Calculated properties

formula  system  method  remark  In dopant segregation energy referenced to the mid-film position, negative for favorable segregation [eV per In]
vacuum-separated HfO2 (001) slab containing 6 cation layers and constructed from the monoclinic structure (space group P21/c)  2×1, bare, 2 In for Hf and 1 O vacancy per cell (53 Å²), dopants in the cation layer just beneath the outermost one  one-shot HSE06 on r2SCAN+rVV10 orbitals and geometries  the same calculation in r2SCAN+rVV10 missed its lab check  -0.099